orthorhombic TiSiO4 [C2221, #20] was studied in TASK (remark: doubtful), where its effective mass of electrons equals 4.14 m₀. Within LDA, rhombohedral Mg5Se4Te [R3m, #160] is found to have an effective mass of electrons of 0.17 m₀. triclinic YCuMo2O8 [P-1, #2] was studied in SOGGA, where its effective mass of electrons equals 1.27 m₀. Within mBJ, tetragonal LiHg2GaTe4 [I-42m, #121] is found to have an effective mass of electrons of 0.13 m₀. Within r2SCAN, monoclinic In2GaP2Sb [Cm, #8] (remark: doubtful: the gap is so narrow that the bands may be inverted) is found to have an effective mass of electrons of 0.05 m₀. Within r2SCAN, LiYLuF7 [Amm2] is found to have an effective mass of electrons of 0.68 m₀. tetragonal Ti4Pt4GeSi3 [I-42m, #121] was studied in OFR2 (remark: doubtful), where its effective mass of electrons equals 0.58 m₀. rhombohedral LiRhSe2 [R-3m, #166] was studied in PBEsol (remark: doubtful), where its effective mass of electrons equals 0.31 m₀. Within AM05, cubic LiTiRuBi [F-43m, #216] is found to have an effective mass of electrons of 0.39 m₀. Within r2SCAN, cubic KAgGeCl6 [F-43m, #216] is found to have an effective mass of electrons of 0.53 m₀. Within PBEsol, trigonal BaSrAl4O8 [P-31m, #162] is found to have an effective mass of electrons of 0.39 m₀. Within WC, trigonal CaZn2As2 [P-3m1, #164] (under biaxial strain of -3% in the (0001) plane) (remark: doubtful) is found to have an effective mass of electrons of 0.30 m₀. Within MS1, orthorhombic ZrTiPdPtSi2 [I212121, #24] (remark: doubtful) is found to have an effective mass of electrons of 1.24 m₀. Within r2SCAN, rhombohedral ZrSeH2 [R3m, #160] (remark: doubtful) is found to have an effective mass of electrons of 0.36 m₀. Within r2SCAN, tetragonal TiSi4C5 [I-4, #82] is found to have an effective mass of electrons of 0.92 m₀. stannite Cu2CdGeS4 was studied in PBEsol, where its effective mass of electrons equals 0.08 m₀. RbBiIn2Cl6 [R3] was studied in HSE06, where its effective mass of electrons equals 1.33 m₀. Within r2SCAN, tetragonal Ag2CaSiTe4 [I-42m, #121] is found to have an effective mass of electrons of 0.23 m₀. Within rev-vdW-DF2, monoclinic Ba3SrSi2S8 [C2, #5] is found to have an effective mass of electrons of 1.05 m₀. rhombohedral NaAlSn2O6 [R3, #146] was studied in r2SCAN, where its effective mass of electrons equals 0.31 m₀. orthorhombic Pb3SO4I2 [Amm2, #38] was studied in PBEsol (remark: doubtful), where its effective mass of electrons equals 0.69 m₀. Within rev-vdW-DF2, tetragonal HgMg4S5 [I-4m2, #119] is found to have an effective mass of electrons of 0.23 m₀. Within EV93, monoclinic AgAuAs2O4 [Pm, #6] is found to have an effective mass of electrons of 0.60 m₀. Within r2SCAN, trigonal Li3F2Cl [P-3m1, #164] is found to have an effective mass of electrons of 0.77 m₀. Within HSE06, rhombohedral SrInGaSnO6 [R3, #146] is found to have an effective mass of electrons of 0.25 m₀. NaIn2GaI4 [P2/m] was studied in PBEsol, where its effective mass of electrons equals 0.25 m₀. tetragonal NaGaSe2 [I-42d, #122] was studied in r2SCAN, where its effective mass of electrons equals 0.24 m₀. rhombohedral KRhSe2 [R3m, #160] was studied in PBEsol, where its effective mass of electrons equals 0.31 m₀. orthorhombic Cd2Zn2SSe3 [Amm2, #38] was studied in LDA, where its effective mass of electrons equals 0.07 m₀. Ra3SrSe4 [Cmmm] was studied in mBJ (remark: doubtful), where its effective mass of electrons equals 0.50 m₀. hexagonal BaSrZr2O6 [P-6m2, #187] was studied in r2SCAN+rVV10, where its effective mass of electrons equals 0.62 m₀. Within r2SCAN, Sc3Al2GaN6 [P3m1] is found to have an effective mass of electrons of 0.29 m₀.